Formula, Case, Functional, Remark, Result
amorphous phase of Si3N4, "reaction Si-N + NH3 → Si-NH2 + H-N of one molecule with one Si-N bond, attack on Si bonded to 4 N, cleaving one typical 1.74 Å bond to N that links 3 Si, at 109° and 130° to that bond", r2SCAN+rVV10, a learned potential made the glass; other bonds change too; the attacked bond doesn't fully break, change in zero-point energy on reaction (from the free molecule and the empty glass) 0.16 eV
pristine Rh(111), "surface Rh atom (bonded to 9 Rh, and to O of the adsorbate; 0.1 Å above the adsorbate-free surface's top heavy atom) beside intact adsorbed MeOH, adsorption density 1.01 nm⁻²", r2SCAN ΔSCF on r2SCAN+rVV10 geometries, -, "Fermi-referenced Rh 3d5/2 XPS binding energy calibrated to a single measured peak 307.05 eV; Rh 3d5/2 chemical shift referenced to the substrate's own Rh 3d5/2 line -0.17 eV; Rh 3d5/2 core-level shift excluding final-state screening, relative to the same line of the substrate -0.24 eV; ΔBE_final(Rh 3d5/2) vs. substrate peak 0.07 eV"
"Al2O3 (amorphous, 7.2 surface F per nm²)", "reaction F* + MoOCl4 → MoOFCl4* (bound by one of its O in the place of that F), A = 1.11 nm² per cell", optB88-vdW//r2SCAN+rVV10, not checked against measurements; one patch of a glass that a learned potential made; the slab has a lower form, adsorbed-product state energy with respect to the isolated reactants -0.76 eV
the gas-phase reaction Ti(NHMe)(NMe2)3 → TiH(NMe2)3 + HN=CH2, -, ωB97M(2)//PBE0-D3(BJ), not checked against measurements, enthalpy of activation at 298 K (one step) 202.9 kJ/mol
Ru(acac)(CO) adsorbed on Ru/Si-terminated CsCl-type RuSi(110), acac: acetylacetonate, rev-vdW-DF2, -, intra-adsorbate Ru–C bond length 1.99 angstrom
"silanol-terminated SiO2(101) in the α-cristobalite structure, αOH = 4.9 OH/nm² (single silanols only)", "reaction O-SiMe3* + SiH2Cl2 → O-SiH2Cl* + SiMe3Cl (inhibitor's displacement; following O-H* + SiMe3(NMe2) → O-SiMe3* + HNMe2; the grafted Si is bonded to one O of the surface), A = 1.63 nm² per surface cell", RPBE//r2SCAN+rVV10, not checked against measurements, "energy of adsorption before reaction, with negative values for bound states 0.23 eV; reaction energy for the lowest-energy site found, between separated reactants and separated products -0.18 eV"
"hydroxyl-terminated cubic bixbyite In2O3(111) carrying 3.4 bridging OH groups per nm², after 0.6 OH groups per nm² were each replaced by one Br", surface area of 1.78 nm² per cell, r2SCAN+rVV10, -, E_VBM − E_vac for the upper half of the slab -6.13 eV; LUMO level of the upper half of the slab relative to vacuum -4.34 eV
hydroxylated monoclinic ZrO2 (-111) surface with a bridging OH density of 4.5 nm⁻², "inhibitor layer of butanal (bound by butanal + H* → C4H9O*), A = 1.33 nm² per cell", HSE06-D3(BJ)//r2SCAN+rVV10, r2SCAN+rVV10 missed its lab check on layers' densities and losses, differential reaction energy per molecule between coverages of 0 and 0.8 nm⁻² -1.58 eV; differential reaction energy per molecule between coverages of 0.8 and 1.5 nm⁻² -1.63 eV; differential reaction energy per molecule between coverages of 1.5 and 2.3 nm⁻² -1.61 eV; differential reaction energy per molecule between coverages of 2.3 and 3 nm⁻² -1.47 eV; differential reaction energy per molecule between coverages of 3 and 3.8 nm⁻² -0.68 eV
bare β-Ga2O3(010), "surface Ga atom (bonded to 3 O, and to C of the adsorbate; 0.1 Å below the adsorbate-free surface's top heavy atom) beside reacted hexafluoroacetylacetone (enol) (split into C5HF6O2 (on Ga and O) and H (on O)), coverage 0.73 per nm²", HSE06 ΔSCF on r2SCAN+rVV10 geometries, "its lab check passed, but had no case like this; the surface is metastable, as it has a lower form; other products may be lower", Ga 2p3/2 chemical shift referenced to the substrate's own Ga 2p3/2 line 0.29 eV
excess Cu atom in non-crystalline Hf2Si2O5N2, "charge state q = 0, arithmetic mean over cells", HSE06 on r2SCAN geometries, not checked against measurements; a learned potential made the glass; charge or spin leaves the guest in some cells, Em for migration 10 Å away from the lowest-energy site 1.50 eV
MoO2Cl2 on an otherwise clean Mo(110) surface, "coverage 0.89 per nm², reacted: split into MoCl (on Mo), 2 × O (on Mo) and Cl (on Mo), 2 Mo-O and 1 Mo-Cl bonds opened", vdW-DF2, the same calculation in r2SCAN+rVV10 missed its lab check; other products may be lower, "ΔE_ads, reactive, from the gas phase (exothermic < 0) -4.10 eV"
dissociation step *CNH → *NH + *C on the (110) facet of CoAl terminated by both Al and Co, -, r2SCAN+rVV10//rev-vdW-DF2, the same calculation in rev-vdW-DF2 missed its lab check; the slab's lower magnetic state isn't used, activation energy (Ea) relative to the adsorbed reactant state 1.16 eV
removal of one chlorine atom from an isolated GeCl(NH2)3 molecule to leave Ge(NH2)3, -, PBE0-D3(BJ)//ωB97X-D3(BJ), not checked against measurements, bond dissociation energy D_0 4.20 eV
gaseous Si(OEt)⁻, "triplet, anion of: ethoxosilicon", ωB97X-D3(BJ), -, d(Si–O) 1.741 angstrom
gaseous FeO(OH)2⁻, "sextet, anion of: dihydroxooxoiron", ωB97X-D3(BJ), -, net atomic charge of iron in the Hirshfeld scheme 0.38 e; Hirshfeld charge on the terminal O atom bonded to the central Fe -0.61 e; Hirshfeld charge per hydroxo ligand -0.38 e; Hirshfeld Nα − Nβ for the Fe atom 4.01; Hirshfeld Nα − Nβ for the terminal O on the central Fe 0.65; Hirshfeld Nα − Nβ for each hydroxo ligand 0.17
gas-phase ion-pair formation e⁻ + As(iPr)Cl2 → As(iPr)Cl⁺ + Cl⁻ + e⁻, -, B2GP-PLYP-D3(BJ)//ωB97X-D3(BJ), not checked against measurements, 0 K thermochemical limit for the reaction 7.71 eV